| compound | space group | system | functional | result |
|---|---|---|---|---|
| NbW2Te6 (niobium tungsten telluride) | No. 8 | - | DFT (r2SCAN) | density of states within about 0.2 eV of the Fermi level 0.455 states/eV per atom |
| NbC (niobium carbide) | No. 187 | +0.8% axial strain in the [0001] direction | PBEsol+SOC | density of states within about 0.2 eV of the Fermi level 0.844 states/eV per atom; mean Fermi velocity 3.563 10⁵ m/s |
| FeNiCu2 | I-4m2 | on the lattice of FePtCu2 | DFT-LDA | density of states within about 0.2 eV of the Fermi level 0.918 states/eV per atom; mean Fermi velocity 2.561 10⁵ m/s; spin polarisation near the Fermi level -64.30 %; largest spin moment on one atom 2.814 μB; magnetocrystalline anisotropy (positive for an easy axis) -0.049 meV/atom; magnetocrystalline anisotropy per volume (positive for an easy axis) -0.650 MJ/m³ |
| Ga3AlNAs3 | No. 156 | - | v2-sregTM | density of states within about 0.2 eV of the Fermi level 0.066 states/eV per atom |